{"formula": "wurtzite AlN with Zn on 16.7% of the cation sites and Si on 16.7% of the cation sites", "case": "(0001) film at -2% biaxial strain, one quasi-random Al32Zn8Si8N48 cell", "xc": "LDA", "remark": "the same calculation in r2SCAN+rVV10 missed its lab check", "optical permittivity perpendicular to c": 4.72, "optical permittivity along c": 5.01}
{"formula": "ZnO:Se (wurtzite, 8.33% of anion sites substituted)", "case": "relaxed lattice, Zn48O44Se4 simulation cell", "xc": "HSE", "remark": "the same calculation in r2SCAN+rVV10 missed its lab check", "optical permittivity perpendicular to c": 4.03, "optical permittivity along c": 4.20}
{"formula": "wurtzite GaN with Gd on 16.7% of the cation sites", "case": "(0001) film at +1% biaxial strain, one quasi-random Ga40Gd8N48 cell", "xc": "r²SCAN", "remark": "the same calculation in r2SCAN+rVV10 missed its lab check", "optical permittivity perpendicular to c": 5.94, "optical permittivity along c": 5.98}
{"formula": "wurtzite Al0.83Sc0.17N with 16.7% In on the cation sublattice", "case": "fully relaxed Al32Sc8In8N48 supercell, one special quasi-random structure", "xc": "r²SCAN+rVV10", "remark": "this method missed its lab check", "optical permittivity perpendicular to c": 4.98, "optical permittivity along c": 5.19}
{"formula": "wurtzite AlN with 16.7% In on the cation sublattice", "case": "(0001) film, ε_xx = ε_yy = -3%, single SQS cell (Al40In8N48)", "xc": "r²SCAN", "remark": "the same calculation in r2SCAN+rVV10 missed its lab check", "optical permittivity perpendicular to c": 4.49, "optical permittivity along c": 4.79}
{"formula": "wurtzite Al0.67Sc0.33N with 16.7% Gd on the cation sublattice", "case": "fully relaxed Al24Sc16Gd8N48 supercell, one special quasi-random structure", "xc": "HSE", "remark": "the same calculation in r2SCAN+rVV10 missed its lab check", "optical permittivity perpendicular to c": 5.18, "optical permittivity along c": 5.35}
{"formula": "Mg-Sn co-doped wurtzite AlN with 12.5% Mg and 12.5% Sn on the cation sites", "case": "fully relaxed Al36Mg6Sn6N48 supercell, one special quasi-random structure", "xc": "HSE", "remark": "the same calculation in r2SCAN+rVV10 missed its lab check", "optical permittivity perpendicular to c": 4.44, "optical permittivity along c": 4.64}
{"formula": "wurtzite AlN with Sc on 8.33% of the cation sites", "case": "(0001) film at -2% biaxial strain, one quasi-random Al44Sc4N48 cell", "xc": "r²SCAN", "remark": "the same calculation in r2SCAN+rVV10 missed its lab check", "optical permittivity perpendicular to c": 4.34, "optical permittivity along c": 4.57}
{"formula": "wurtzite GaN with 2.08% B on the cation sublattice", "case": "fully relaxed Ga47BN48 supercell, one special quasi-random structure", "xc": "r²SCAN+rVV10", "remark": "this method missed its lab check", "optical permittivity perpendicular to c": 5.38, "optical permittivity along c": 5.54}
{"formula": "Mg-Hf co-doped wurtzite AlN with 16.7% Mg and 16.7% Hf on the cation sites", "case": "fully relaxed Al32Mg8Hf8N48 supercell, one special quasi-random structure", "xc": "r²SCAN", "remark": "the same calculation in r2SCAN+rVV10 missed its lab check", "optical permittivity perpendicular to c": 4.74, "optical permittivity along c": 4.99}
{"formula": "wurtzite GaN with Gd on 33.3% of the cation sites", "case": "(0001) film at +2% biaxial strain, one quasi-random Ga32Gd16N48 cell", "xc": "GGA-PBEsol", "remark": "the same calculation in r2SCAN+rVV10 missed its lab check", "optical permittivity perpendicular to c": 6.95, "optical permittivity along c": 6.98}
{"formula": "Zn-Hf co-doped wurtzite AlN with 16.7% Zn and 16.7% Hf on the cation sites", "case": "(0001) film, ε_xx = ε_yy = +3%, single SQS cell (Al32Zn8Hf8N48)", "xc": "GGA-PBEsol", "remark": "the same calculation in r2SCAN+rVV10 missed its lab check", "optical permittivity perpendicular to c": 5.60, "optical permittivity along c": 5.92}